DFT results

TaHfSe$_2$Te$_2$ [Pm], two-dimensional crystal, 1 layer / rVV10 / density of states within about 0.2 eV of the Fermi energy: 0.508 states/eV per atom
Ga$_3$AsSb$_2$ [P3m1], neutral $\mathrm{Sb_{i}}$ defect, 24-atom cell / DFT-PBEsol / density of states within about 0.4 eV of the Fermi energy: 0.136 states/eV per atom
CdO [F-43m], (110) surface, 10.9 Å film / DFT-PBE / calculated minimum direct band gap: 0.472 eV [experiment: bulk CdO (rock salt, Fm-3m): smallest direct gap = 2.3 eV]
Hg$_2$Na (10-10) [P6/mmm], 17.9 Å film / DFT (r2SCAN) (remark: doubtful: it includes the strain energy of another functional's geometry) / surface energy: 0.5 J/m²
InAl2Sb3 [P3m1], neutral Sb vacancy (site 4 of 6), 36-atom cell, from the pure elements / AM05 (remark: doubtful: it includes the strain energy of another functional's geometry) / formation enthalpy: 1.9 eV
CrTe, slab cut parallel to the (10-10) plane, about 10 Å thick, with Se for the outermost Te / r2SCAN+rVV10 / density of states within about 0.2 eV of the Fermi energy: 0.329 states/eV per atom / spin polarisation near the Fermi level: 92.68 % / largest local magnetic moment (spin contribution): 3.941 μB
tetragonal Zr$_2$Cu (110), 9.0 Å film / DFT (LDA) / density of states within about 0.2 eV of the Fermi energy: 1.294 states/eV per atom
WN [P6$_3$/mmc], $\mathrm{In_{W}}$ defect (site 2 of 2), 1 in 16 / DFT-PBE / substitutional energy: 2.1 eV
Bi$_2$Li [Cmcm] / DFT-PBEsol / unit-cell parameter a: 4.556 angstrom / length of lattice vector b: 15.26 angstrom / lattice parameter c: 4.611 angstrom / crystal density: 8.804 g/cm^3 / nearest-neighbor distance averaged over all atoms: 3.224 angstrom / shortest nearest-neighbor distance: 3.174 angstrom
GaAlO3, Hg substituting for Ga in a sheet, 1 in 7 / PBEsol+D3(BJ) / total magnetic moment per cell: 1 μB / largest local magnetic moment (spin contribution): 0.094 μB
LiSbO$_2$ [P4mm] / rev-vdW-DF2 / directionally averaged hole effective mass (harmonic mean): 0.970 m0
BCT-ZnO (100), 11.2 Å film / HSE06@PBE / conduction band minimum below the vacuum level: 4.6 eV [experiment: ZnO (P63mc): electron affinity = 4.35 eV (approximate)]